DFT results

Within PBEsol, the band of the bend of CH bonded to two C and two Mo (mixed with the bend of CH bonded to two C and Mo; C-C stretch of CH bonded to two C and two Mo; the 6th highest in wavenumber of 7 such; 2 modes per cell) at the reacting site after the step RuCp2 → Ru(C5H5)* + C5H5* on bare (110)-oriented Mo (computational cell 1.1 nm² in area) (remark: not checked against measurements; the product may have lower forms) is found to have an infrared intensity I⊥ (per cell, field perpendicular to the surface plane) of 0.1 km/mol.
Within HSE06 on r²SCAN geometries, an O atom (bonded to 2 In and 1 Ga; 1.63 Å from the defect) at interstitial H (charge +1; as a hydroxyl; nearest metals In at 2.5 Å, In at 2.6 Å, Ga at 2.6 Å, Zn at 2.7 Å and In at 2.7 Å) in amorphous 2:1:3 indium-gallium-zinc oxide (remark: such values missed their lab check; a learned potential made the glass) is found to have a ¹⁷O C_Q of -4.55 MHz.
AlP (F-43m) with Si on 3.12% of the Al sites (7.6×10²⁰ cm⁻³) (periodic array of neutral dopants, at the undoped r2SCAN lattice, no spin-orbit coupling) was studied in r2SCAN (remark: the same calculation in HSE06 missed its lab check), where its calculated dopant-induced band-gap change ΔEg between host-derived band edges equals -0.025 eV.
Within r²SCAN+rVV10, the band of the umbrella of CH3 bonded to N (mixed with the antisymmetric deformation of CH3 bonded to N; 7 modes per cell) at the reacting site after the step Ti(NMe2)4 → Ti(NMe2)3* + NMe2* on bare Ir(111) (1.0 nm² cell) (remark: not checked against measurements; the product may have lower forms) is found to have an infrared intensity I⊥ (per cell, field perpendicular to the surface plane) of 1.5 km/mol.
Within HSE06-D3//r²SCAN+rVV10, SF6/hydroxylated bixbyite In2O3(111), bridging OH density 3.4 nm⁻² (molecular adsorbate, areal density 0.56 nm⁻²) (remark: not checked against measurements) is found to have an E_ads (negative for stable adsorption) of -0.37 eV.
Within r²SCAN+rVV10, a single Na atom on unsupported pristine trigonal-prismatic (1H) monolayer WSe2 at 4% equibiaxial tensile strain (remark: this method missed its lab check) is found to have a depth of the deepest binding site below the free-atom energy (positive if bound) of 1.42 eV, a penetration transition-state energy vs. free atom of 2.59 eV, a lowest-energy-site energy with respect to bulk sodium of -0.28 eV and a ΔETS for passing through the sheet (ref. bulk Na) of 3.72 eV.
Within PBEsol, a random distribution of interstitial oxygen in trinickel aluminide (Ni3Al) (Pm-3m, no. 221) (12.0 per 100 host sites, ferromagnetic initial configuration) is found to have an atomic RMSD from ideal lattice sites of 0.16 Å, a largest principal strain against the perfect crystal at equal volume, in any cell, uncertain by up to 2 points of 0.7 %, an average interstitial–Al coordination number of 2 and an average interstitial–Ni coordination number of 4.
Within r2SCAN, Zr-site Fe in monoclinic zirconium dioxide (charge state -1, 5 unpaired electrons) is found to have an on-site spring constant k_min of iron in the most compliant direction of 9.4 eV/Å², an intermediate principal value of the onsite force-constant tensor Φii of the iron atom of 11.7 eV/Å² and an on-site IFC of Fe (stiffest axis) of 12.2 eV/Å².
Within harmonic transition-state theory on optB88-vdW//rev-vdW-DF2, the reaction ZrCp2Cl* + AlH3Cl* → ZrHCp2Cl* + AlH2Cl* on Al-terminated D023-ZrAl3(110) (remark: the same calculation in rev-vdW-DF2 missed its lab check on barriers; the path may rise further; the barrier may be far too high, as the path may not begin at the reactant's lowest pose; only an estimate, as no saddle converged; further bonds break past the saddle) is found to have a log10 of the site-normalized forward rate constant in s⁻¹ at unit coverages, 200 °C of 5.5, a log10 of the site-normalized forward rate constant in s⁻¹ at unit coverages, 300 °C of 6.9, a log10 of the site-normalized forward rate constant in s⁻¹ at unit coverages, 400 °C of 7.8 and a log10 of the reverse rate constant in s⁻¹ at 300 °C, per site at unit coverages of 2.4.
Within r²SCAN ΔSCF, a pair made of Mg-site Sc and Mg-site Ga in magnesium oxide (MgO) (Fm-3m, no. 225) (charge 0, atom: Ga with 6 O at 2.13 to 2.47 Å, part of the defect) (remark: such values missed their lab check, which had only other elements) is found to have a Ga 2p core-level binding energy shift relative to substitutional Ga on the Mg site in charge state +1 of -2.13 eV, an initial-state contribution to the Ga 2p core-level shift relative to substitutional Ga on the Mg site in charge state +1 of -1.52 eV and a final-state relaxation contribution to the Ga 2p BE shift (reference: Ga on the Mg sublattice at charge +1) of -0.61 eV.
Within HSE06 ΔSCF, a Hf atom (bonded to 5 O at 1.96 to 2.17 Å; 1.9 Å from the defect's centre; 1.7 Å into the monoclinic HfO2 from the interface) at an O vacancy (charge +1; spin moment 1 μB; 0.8 Å into the monoclinic HfO2 from the interface) in a stack of monoclinic HfO2(001)/amorphous SiO2 stack (remark: atoms' shifts narrowly missed their lab check; one small model of the interface; the mean of any spin-split line; the frozen core made Hf's shifts 21% too large in test molecules) is found to have a Hf 4f chemical shift relative to the same atom in the absence of the defect of 0.55 eV.
Within DD-PBE0, the molecular H2 interstitial defect in amorphous GaZnO (Ga/Zn = 2/1) (remark: a learned potential made the glass; not checked against measurements) is found to have a standard deviation σ over sites neighbouring voids of the smallest energy barrier for H2 to reach another site in one jump in the 0 charge state of 0.38 eV.
Within r²SCAN+rVV10, the reaction O-AlMeCl* + H → O-AlCl(CH2)* + H2 (hydrogen abstraction by a radical; following O-H* + AlMe2Cl → O-AlMeCl* + CH4; the grafted Al is bonded to one O and one OH of the surface) on α-cristobalite SiO2(101) with a single-silanol surface concentration of 4.9 × 10¹⁴ cm⁻² (simulation box cross-sectional area: 1.63 nm2) is found to have a H···H distance at the TS (bond formation) of 0.96 Å, a TS bond length of the scissile C-H bond of 1.33 Å and a lower bound on the magnitude of the TS imaginary frequency of 861 1/cm.
a vacuum-separated Hf0.5Zr0.5O2 (-111) slab containing 6 cation layers and constructed from the monoclinic structure (space group P21/c) (Hf and Zr in alternate planes, 2×1 cell, bare, doped with 2 Y for Hf and 1 O vacancy per 88 Å² cell, dopants in the second cation layer) was studied in r²SCAN+rVV10 (remark: this method missed its lab check; includes a move of the O vacancy to the surface), where its dopant segregation energy E_seg referenced to the film's middle layers (negative when segregation is favoured) equals -0.344 eV per Y.
The etch step (*Ge)2GeI2 + I(g) → (*Ge)GeI3 + *Ge• (I• breaking the Ge-Ge back bond; once the site has reacted with 1 HI) on Ge(100)-(2×1):H with one H on each dimer atom (periodic surface cell, 1.28 nm² in area) was studied in RPBE//r²SCAN+rVV10 (remark: r2SCAN+rVV10 missed its lab check on barriers; a structure isn't fully relaxed; its electronic state is in doubt; semilocal DFT tends to lower or remove radicals' barriers; the saddle may be that of another motion), where its intrinsic barrier from the adsorbed state equals 0.04 eV, its activation barrier in the reverse direction equals 0.47 eV and its effective activation energy Ea,eff (largest uphill climb from any state to a later one) equals 0.04 eV.
An N atom (bonded to 2 H and C, and to Ru of the surface) of intact adsorbed (3-aminopropyl)triethoxysilane on adsorbate-free Ru (0001) facet (θ = 0.63 nm⁻²) was studied in RPBE ΔSCF on r²SCAN+rVV10 geometries (remark: its lab check passed, but had no case like this), where its N 1s core-level binding energy (CLBE, Fermi-level reference, aligned to one measured peak) equals 399.75 eV.
An O atom (bonded to 1 In, 1 Ga and 1 Zn; 3.63 Å from the defect) at an O vacancy (charge +2; the missing O was bonded to 1 In and 2 Ga; nearest metals Ga at 1.9 Å, In at 2.0 Å, Ga at 2.2 Å, In at 2.9 Å and Ga at 3.6 Å) in amorphous 2:3:1 indium-gallium-zinc oxide was studied in r2SCAN (remark: such values missed their lab check; a learned potential made the glass; includes a lasting rearrangement of the glass), where its ¹⁷O C_Q equals 4.84 MHz and its η (EFG) equals 0.07.
An ordered monolayer of the thiol C6H6S (R-SH → RS* + ½ H2, R = phenyl) on bare Re(0001) (4.36 molecules per nm², 2 per cell) was studied in r²SCAN+rVV10 on rev-vdW-DF2 geometries (remark: this kind of calculation missed its lab check; such changes were mostly too negative), where its work function shift ΔΦ on coating equals -1.79 eV.
Within PBEsol on HSE06 geometries, the Co interstitial in silicon-I (charge 0, spin 1/2, about D3d symmetry, nucleus: Si with 4 Si at 2.36 Å, 5.9 Å from the atom with the most spin, mean of 12 alike) (remark: not HSE06's ground state; another electronic state than HSE06's; not a gapped ground state in this method; the isotropic part lacks core polarization) is found to have an isotropic ²⁹Si hyperfine parameter A_iso of -0.89 MHz and an anisotropic ²⁹Si hyperfine constant b (A∥ = a + 2b) of -0.66 MHz.
Al on In's site with added F near the interface of amorphous HfO2 on amorphous In2O3 (3.0 Å into the amorphous In2O3 from interface 1) was studied in TASK (remark: one site in one model; the glass itself may hold the carrier; includes a wider rearrangement of the stack; involves a charge at which the stack's own anions bond to each other; the same calculation in HSE06 missed its lab check), where its thermodynamic transition level ε(+1/-1) relative to the valence band maximum of amorphous In2O3 equals 0.16 eV.
A Ga atom (bonded to 3 N at 1.88 Å; 2.0 Å from the defect's centre; 6.0 Å into the GaN from the interface at the N face (000-1) of GaN) at interstitial H (charge +1; 5.0 Å into the GaN from the interface at the Ga face (0001) of GaN) in a stack of pseudomorphic Al0.25Ga0.75N on GaN(0001) was studied in PBEsol ΔSCF on HSE06 geometries (remark: atoms' shifts narrowly missed their lab check; one small model of the interface; the alloy is an ordered stand-in), where its Ga 2p CLS vs. the mean BE in the defect-free GaN interior equals 1.05 eV, its initial-state (IS) core-level shift ΔEIS of Ga 2p, with the mean binding energy inside the defect-free GaN taken as zero equals 1.20 eV and its final-state contribution to the Ga 2p binding-energy shift relative to the mean line inside defect-free GaN equals -0.15 eV.
Within r²SCAN+rVV10, Te on Se's site beside a vacancy of Se across the layer in free-standing monolayer 2H-WSe2 (remark: a lower bound, as the guest's own compounds aren't counted; not checked against measurements) is found to have a neutral-state formation energy at W-rich chemical potentials, with solid tellurium as the Te source of 2.23 eV and a neutral-state formation energy at Se-rich chemical potentials, with solid tellurium as the Te source of 3.86 eV.
Within HSE06-D3(BJ) on r²SCAN+rVV10 geometries, one S atom on free-standing monolayer h-BN with a 21.8° tilt boundary of pentagons and heptagons, with B-B bonds (the relaxed defect's two sides differ, and one is called the upper, where it lands from above) (remark: bonds of the sheet break open; the gap may be that of the cell's other boundary) is found to have a calculated electronic bandgap at the Gamma point (periodic sheet, 96 atoms) of 3.92 eV.
Si-Si scission by OH⁻(aq) (Si model cluster: Si(SiH3)F2-SiH3) (4 additional explicit water molecules, 1 M etchant, associative mechanism) was studied in ωB97M-V/SMD//B3LYP-D4 (remark: this method missed its lab check), where its gas-phase electronic component of the free-energy barrier at 25 °C equals 41.0 kJ mol⁻¹, its continuum solvation contribution to the Gibbs energy of activation at 25 °C equals 11.0 kJ mol⁻¹, its ΔZPE‡ at 25 °C equals -6.2 kJ mol⁻¹, its ΔH‡_thermal (25 °C, excl. ZPE) equals 0.2 kJ mol⁻¹ and its entropic component of the activation free energy (−TΔS, 25 °C) equals -3.6 kJ mol⁻¹.
Within HSE06 on r²SCAN geometries, an O atom (bonded to 1 In and 3 Zn; 3.39 Å from the defect) at an O vacancy with one H 3.9 Å away (charge -1; as H on metal; the missing O was bonded to 1 In and 3 Zn; the metals nearest to the vacant site are In at 1.7 Å, Zn at 1.8 Å, In at 2.4 Å, In at 2.5 Å and Zn at 3.2 Å) in amorphous In-Zn oxide (In:Zn = 1:2) (remark: such values missed their lab check; a learned potential made the glass; it may ionize in a larger cell; metals trap two of the electrons, and in HSE06 such forms are almost never as stable as charge +1; includes a lasting rearrangement of the glass) is found to have a ¹⁷O C_Q of 2.66 MHz.
Within r²SCAN molecular dynamics, a recoil event initiated on the oxygen sublattice of IGZO (InGaZnO4) (layered Ga/Zn-ordered structure (b < a < c), 1 Ga + 3 In bonded neighbours, 182-atom box, T = 0 K, kick [-1 0.49 -0.37], 60° off the nearest bond direction, miss distance 0.8 Å to the Zn atom 3.7 Å ahead, single 20.6 eV run) (remark: may be off, as a trajectory didn't conserve energy well; may depend on the k-points and the cell's size) is found to have a potential energy relative to the perfect crystal at 2.85 fs of 0.92 eV, a potential energy relative to the perfect crystal at 4.29 fs of 1.88 eV, a potential energy relative to the perfect crystal at 5.74 fs of 2.96 eV, a potential energy relative to the perfect crystal at 8.75 fs of 5.29 eV, a potential energy relative to the perfect crystal at 12.84 fs of 8.03 eV and a potential energy relative to the perfect crystal at 18.42 fs of 11.48 eV.
acid hydrolysis of the Si–N bond in the silicon nitride cluster model Si(NHSiH3)(OH)2-NHSiH3 by H3O⁺ in aqueous solution (3 additional explicit water molecules, 1 M etchant, associative mechanism) was studied in PBE0-D3(BJ)/SMD//B3LYP-D4 (remark: this method missed its lab check; the change with temperature is unreliable; ωB97M-V's Si-N barriers are far below those from measured etch rates), where its log10 of the per-bond transition state theory rate in s⁻¹ at 80 °C in 1 M etchant equals 4.0.
The Ta interstitial in corundum (aluminum oxide) (charge 0, spin 1/2, about C1 symmetry, nucleus: Al with 5 O at 1.84 to 2.09 Å, 2.58 Å from the atom with the most spin) was studied in DD-PBE0 on HSE06 geometries, where its ²⁷Al quadrupolar coupling constant equals -15.5 MHz and its spin-up minus spin-down electron count in the atom's Voronoi cell equals 0.000 electrons.
Within HSE06 on r²SCAN geometries, Ni_i in amorphous MgAl2O4 (net charge -1, Fermi energy at midgap, cell average over ground-state sites) (remark: not checked against measurements; a learned potential made the glass) is found to have an E_sol (ref. free Ni atom) of 0.74 eV.
Within r²SCAN ΔSCF, a pair made of the H interstitial and a Sc vacancy in cubic scandia (charge 0, on the Sc site with 6 O at 2.08 to 2.16 Å, atom: O with 1 H at 0.98 Å and 3 Sc at 2.15 to 2.24 Å, 1.0 Å from the defect) (remark: such values missed their lab check) is found to have an O 1s core-level shift relative to the perfect crystal of 1.52 eV, an initial-state contribution to the O 1s core-level shift relative to the perfect crystal of 0.75 eV and a core-hole screening component of the oxygen 1s XPS chemical shift vs. the defect-free crystal of 0.77 eV.
Within r²SCAN+rVV10//rev-vdW-DF2, PH3 adsorbed on the Al-terminated Ni2Al3(10-11) surface (remark: the same calculation in rev-vdW-DF2 missed its lab check on binding energies) is found to have a free energy of adsorption with harmonic vibrational contributions at 200 °C and 10 Pa of 0.32 eV, a free energy of adsorption with harmonic vibrational contributions at 300 °C and 10 Pa of 0.54 eV and a free energy of adsorption with harmonic vibrational contributions at 400 °C and 10 Pa of 0.75 eV.
the gas-phase abstraction Pt(CH3)3Cp + Cl → Pt(CH2)(CH3)2Cp + HCl was studied in PW6B95-D3(BJ)//ωB97X-D3(BJ) (remark: the same calculation in ωB97M-V missed its lab check on transition metals' reaction enthalpies), where its enthalpy change from reactants to products at 298 K equals -14.8 kJ mol⁻¹.